Sn4ZnTe5 (space group I4/mmm) / MACE-MPA-0 (machine-learned potential) / formation energy per atom -0.3 eV atom⁻¹
Ce3HfO8 (space group C2/m) / r2SCAN / formation energy per atom -3.7 eV atom⁻¹
HoLaMn2Co8 (space group Immm) / PBE / formation energy per atom 0.0 eV atom⁻¹
CsOs2O6 (space group Fd-3m) / PBE (remark: doubtful: it includes the strain energy of another functional's geometry) / formation energy per atom -1.3 eV atom⁻¹
ScVMnCo (space group P4mm) / PBEsol / formation energy per atom -0.2 eV atom⁻¹
InGaAl3As5 (space group Imm2) / revPBE+D3(BJ) (remark: doubtful: it includes the strain energy of another functional's geometry) / formation energy per atom -0.3 eV atom⁻¹
NaThCuS3 (space group Cmcm) / SevenNet-0 (machine-learned potential) / formation energy per atom -1.4 eV atom⁻¹
CaHgBi (space group F-43m) / PBEsol / formation energy per atom -0.5 eV atom⁻¹
CdHg2Zn5Se8 (space group Pm) / PET-OMat-S (machine-learned potential) / formation energy per atom -0.5 eV atom⁻¹
In2AlAs3 (space group I-4m2) / PBEsol / formation energy per atom -0.3 eV atom⁻¹
GeTe (germanium monotelluride) (space group P63mc) / PET-OMat-S (machine-learned potential) (remark: doubtful: it includes the strain energy of another functional's geometry) / formation energy per atom 0.0 eV atom⁻¹; vs measured: GeTe (R3m): formation enthalpy -32.64 kJ/mol (298 K)
ZnSiSe3 (space group Cm) / r²SCAN+rVV10 (remark: doubtful: it includes the strain energy of another functional's geometry) / formation energy per atom -0.5 eV atom⁻¹
InAlPAs (space group P3m1) / PBEsol / formation energy per atom -0.3 eV atom⁻¹
MnSnTi2O6 (space group R3) / SCAN (remark: doubtful: it includes the strain energy of another functional's geometry) / formation energy per atom -2.6 eV atom⁻¹
cubic barium bismuthate (space group Fm-3m) / PBEsol / formation energy per atom -1.9 eV atom⁻¹
ordered InSe0.5S0.5 (space group Pmn21) / PBE / formation energy per atom -0.5 eV atom⁻¹